[transition-state theory on optB88-vdW//r2SCAN+rVV10] pristine W(110), reaction AlEt3 → C6H14Al* + H* (by C-H scission; AlEt3 = triethylaluminium) at a full inhibitor layer of butanethiol (bound by BuSH → C4H9S* + ½ H2; 6.1 per nm²), less one molecule per cell,, 1.48 nm² cell, gas at 10 Pa (remark: not checked against measurements; from a constrained structure, not a true saddle; the inhibitors move aside, over an unknown barrier; the reference layer relaxed to a lower form; the top may be a constrained point on the way into the layer; with estimated vibrations): log kb (base 10, backward reaction, s⁻¹) at 250 °C = 1.4, log10 of the reactive sticking coefficient at 250 °C = -14.3
[transition-state theory on optB88-vdW//r2SCAN+rVV10] clean TiN(100), reaction Mo(CO)6 → Mo(CO)5* + CO* at a full inhibitor layer of trimethoxy(phenyl)silane (bound by SiPh(OMe)3 → SiC8H11O2* + CH3O*; 1.1 per nm²), 1.78 nm² cell, gas at 10 Pa (remark: not checked against measurements; from a constrained structure, not a true saddle; with estimated vibrations): log kb (base 10, backward reaction, s⁻¹) at 250 °C = 8.2, log10 of the forward rate per site in s⁻¹ at 250 °C, ignoring the reverse reaction = 4.2
[transition-state theory on optB88-vdW//r2SCAN+rVV10] bare Ru(0001), reaction C3H7O* + H2 → iPrOH + H* at a full inhibitor layer of isopropanol (bound by iPrOH → C3H7O* + ½ H2; 3.8 per nm²), 1.57 nm² cell, gas at 10 Pa (remark: r2SCAN+rVV10 missed its lab check on layers' densities and losses; a lower path may exist): log kb (base 10, backward reaction, s⁻¹) at 250 °C = 8.1, log10 of the reactive sticking coefficient at 250 °C = -5.9
[transition-state theory on rev-vdW-DF2//r2SCAN+rVV10] pristine Mo(110), reaction MoO2Cl2 → MoO2Cl* + Cl* at a full inhibitor layer of CF3C2H4SH (bound by CF3C2H4SH → C3H4SF3* + ½ H2; 5.9 per nm²), 1.54 nm² cell, gas at 10 Pa (remark: not checked against measurements; from a constrained structure, not a true saddle; the inhibitors move aside, over an unknown barrier; the rate leaves out the wait in a deeper state, so may be far too fast; the top may be a constrained point on the way into the layer; with estimated vibrations): log kb (base 10, backward reaction, s⁻¹) at 400 °C = -24.7, log10 of the reactive sticking coefficient at 400 °C = -29.7
[transition-state theory on HSE06-D3(BJ)//r2SCAN+rVV10] amorphous HfO2 with 6.7 OH per nm², reaction O-H* + MoCl5 → O-MoCl4* + HCl at a full inhibitor layer of bis(dimethylamino)dimethylsilane (bound by SiMe2(NMe2)2 + H* → SiC4H12N* + C2H7N; 1.7 per nm²), less one molecule per cell,, 1.19 nm² cell, gas at 10 Pa (remark: not checked against measurements; an unconfirmed saddle; one patch of a glass that a learned potential made; with estimated vibrations): log kb (base 10, backward reaction, s⁻¹) at 400 °C = 9.9, log10 of the reactive sticking coefficient at 400 °C = 0.0
[transition-state theory on rev-vdW-DF2//r2SCAN+rVV10] methylated amorphous SiO2 (a model of SiOCH), with 2.8 Si-CH3 and 1.4 OH per nm², reaction O-H* + Ru(acac)2(CO)2 → O-Ru(acac)(CO)2* + Hacac (Ru(acac)2(CO)2 = bis(acetylacetonato)dicarbonylruthenium) at a full inhibitor layer of acetic acid (bound by AcOH + OH* → C2H3O2* + H2O; 0.7 per nm²), 1.45 nm² cell, gas at 10 Pa (remark: not checked against measurements; from a constrained structure, not a true saddle; one patch of a glass that a learned potential made; the slab may have a lower form; the top may be a constrained point on the way into the layer; with estimated vibrations): log kb (base 10, backward reaction, s⁻¹) at 250 °C = 8.5, log10 of the reactive sticking coefficient at 250 °C = -18.7
[transition-state theory on optB88-vdW//r2SCAN+rVV10] θ-TaN(0001) with a complete NH layer occupying the sites of the next N layer, reaction N-H* + MoF6 → N-MoF5* + HF, 0.89 nm² cell, gas at 10 Pa (remark: r2SCAN+rVV10 missed its lab check on sticking probabilities; its electronic state is in doubt): log kb (base 10, backward reaction, s⁻¹) at 250 °C = 0.9, log10 of the reactive sticking coefficient at 250 °C = -5.9
[transition-state theory on rev-vdW-DF2//r2SCAN+rVV10] silicon (100)-(2×1) surface in which every dimer carries one NH2 group and one hydrogen atom (NH2 always on the same side of the row), reaction Si-H* + RuO4 → Si-(RuO4·H)*, 1.18 nm² cell, gas at 10 Pa (remark: this method missed its lab check on sticking probabilities; a lower path may exist; a lower, reacted state exists): log kb (base 10, backward reaction, s⁻¹) at 250 °C = -15.2, log10 of the reactive sticking coefficient at 250 °C = 0.0